DFT results

At the LAK on r²SCAN geometries level, an In atom (bonded to 6 O; 3.92 Å from the defect) at interstitial H (charge +1; as a hydroxyl; nearest metals Ga at 2.4 Å, Ga at 2.6 Å, In at 2.7 Å, Ga at 2.8 Å and Ga at 3.0 Å) in amorphous mixed oxide of indium, gallium and zinc in the atomic proportions 2:3:1 (remark: such values missed their lab check, which had only other elements; a learned potential made the glass) shows a C_Q(¹¹⁵In) of -188 MHz.
According to r²SCAN with semicore states, an In atom (bonded to 5 O at 2.12 to 2.25 Å) in amorphous InGaO_x (In/Ga = 2/1) (quenched sample no. 3, free of defects) (remark: such values missed their lab check, which had only other elements; a learned potential made the glass; the sign means little, as η is near 1) has a C_Q(¹¹⁵In) of 178 MHz.
At the HSE06 on r²SCAN geometries level, an In atom (bonded to 5 O; to 4 O without the defect; 2.89 Å from the defect) at interstitial H (charge -1; as a hydroxyl; nearest metals In at 2.4 Å, In at 2.6 Å, In at 2.6 Å, In at 2.9 Å and In at 2.9 Å) in amorphous In2O3 (remark: such values missed their lab check, which had only other elements; a learned potential made the glass; it may ionize in a larger cell; metals trap two of the electrons, and in HSE06 such forms are almost never as stable as charge +1; includes a lasting rearrangement of the glass) shows a C_Q(¹¹⁵In) of -241 MHz.
According to HSE06 on r²SCAN geometries, an In atom (bonded to 5 O; to 6 O without the defect; 3.43 Å from the defect) at an O vacancy with one H 3.2 Å away (charge -1; as H on metal; the missing O was bonded to 4 In; the metals nearest to the vacant site are In at 1.8 Å, In at 1.8 Å, In at 2.4 Å, In at 3.8 Å and In at 3.8 Å) in amorphous In-Ga oxide (In:Ga = 3:1) (remark: such values missed their lab check, which had only other elements; a learned potential made the glass; metals trap two of the electrons, and in HSE06 such forms are almost never as stable as charge +1) has a C_Q(¹¹⁵In) of 324 MHz.
At the r2SCAN level, an In atom (bonded to 6 O; 2.70 Å from the defect) at interstitial H (charge -1; as a hydroxyl; nearest metals Zn at 2.4 Å, Zn at 2.4 Å, In at 2.6 Å, In at 2.7 Å and Zn at 2.7 Å) in amorphous In-Zn oxide (In:Zn = 1:2) (remark: such values missed their lab check, which had only other elements; a learned potential made the glass; it may ionize in a larger cell; metals trap two of the electrons, and in HSE06 such forms are almost never as stable as charge +1; includes a lasting rearrangement of the glass) shows a C_Q(¹¹⁵In) of 206 MHz and an electric field gradient asymmetry parameter of 0.18.
According to r2SCAN, an In atom (bonded to 6 O; 3.06 Å from the defect) at interstitial H (charge -1; as H on metal; nearest metals In at 1.9 Å, In at 2.0 Å, In at 2.9 Å, In at 3.1 Å and In at 3.3 Å) in amorphous InZnO_x (In/Zn = 5/1) (remark: such values missed their lab check, which had only other elements; a learned potential made the glass; usually not the lowest form at this charge; includes a lasting rearrangement of the glass) has a C_Q(¹¹⁵In) of 147 MHz and an electric field gradient asymmetry parameter of 0.29.
According to LAK on r²SCAN geometries, an In atom (bonded to 5 O and 1 H; to 5 O without the defect; 2.24 Å from the defect) at an O vacancy holding one H (charge +1; as H on metal; the missing O was bonded to 2 In, 1 Ga and 1 Zn; nearest metals Ga at 1.8 Å, Zn at 2.1 Å, In at 2.2 Å, In at 2.5 Å and In at 3.4 Å) in amorphous mixed oxide of indium, gallium and zinc in the atomic proportions 3:2:1 (remark: such values missed their lab check, which had only other elements; a learned potential made the glass) has a C_Q(¹¹⁵In) of -232 MHz.
According to r2SCAN, an In atom (bonded to 6 O; 3.97 Å from the defect) at an O vacancy (charge 0; the missing O was bonded to 1 In and 2 Ga; nearest metals In at 1.5 Å, Ga at 1.6 Å, Ga at 2.4 Å, Zn at 2.7 Å and In at 3.4 Å) in amorphous mixed oxide of indium, gallium and zinc in the atomic proportions 3:1:1 (remark: such values missed their lab check, which had only other elements; a learned potential made the glass) has a C_Q(¹¹⁵In) of 99 MHz and an electric field gradient asymmetry parameter of 0.35.